r2SCAN run on zinc-blende SiGe (space group F-43m), (110) surface, 5.9 Å film, hydrogen-capped finished: surface energy referenced to the bulk and molecular H2 = 0.226 J/m2
PBEsol run on orthorhombic ScSbGa2YN5 (space group Imm2) (remark: doubtful: the cell and its end members may not have kept one structure) finished: energy of mixing ΔE_mix (reference states: Sc2Ga2YN5 and Sb2Ga2YN5, both in space group I-4m2) = 8.605 meV/atom
PBEsol run on orthorhombic BN (space group Cmc2_1), O at the N position, under +1.6% of biaxial strain in the (11-20) plane, 1 in 16 (remark: doubtful) finished: largest single-site spin moment (m_max) = 0.369 μB
PET-OMat-S (machine-learned potential) run on CaCu5-type Co5Gd, Y at the Gd position, 1 in 6 (remark: not the ground state) finished: substitution energy = -0.20 eV